Simulation summary

crystal	system	functional	remark	change in transition-state energy from the clean surface, with both energies relative to the gas [eV]
reaction Ir(EtCp)(chd)* → Ir(cyclo[CH2CHCHCHCHCH])(EtCp)* + H* on Ir(111) precovered with 5.6 NH per nm²	1.61 nm² cell, chd: 1,3-cyclohexadiene	r2SCAN+rVV10//rev-vdW-DF2	the same calculation in rev-vdW-DF2 missed its lab check on clean surfaces' barriers; counts from the reactant's rearranged layer; the search may have missed a lower arrangement of the layer; it binds differently on the clean surface	1.08
MoCl$_{5}$(a) → MoCl$_{4}$(a) + Cl(a) on the Mo(321) surface with a preadsorbed boron density of 16.2 atoms/nm²	simulation cell of 1.11 nm² in the surface plane	optB88-vdW//rev-vdW-DF2	the same calculation in rev-vdW-DF2 missed its lab check on clean surfaces' barriers; the search may have missed a lower arrangement of the layer; the clean surface was searched harder than the layer; the clean surface's value is doubtful	2.94
reaction Ru(Me-amd)2(CO)2* → Ru(Me-amd)2(CO)* + CO* on Ru(10-15) precovered with 1.8 Me-amd per nm²	1.69 nm² cell, Me-amd: N,N'-dimethylacetamidinate	optB88-vdW//rev-vdW-DF2	the same calculation in rev-vdW-DF2 missed its lab check on clean surfaces' barriers; it binds differently on the clean surface	1.56
HCOOH* → CHOH* + O* on Rh(111) with 1.3 hfac ligands per nm² preadsorbed	1.57 nm² cell, hfac: hexafluoroacetylacetonate	r2SCAN+rVV10//rev-vdW-DF2	the same calculation in rev-vdW-DF2 missed its lab check on clean surfaces' barriers; the barrier may be too high, as the path starts above the reactants' lowest state; the slab's lower magnetic state isn't used; the clean surface's value is doubtful; the clean surface's cell may differ in width	-0.14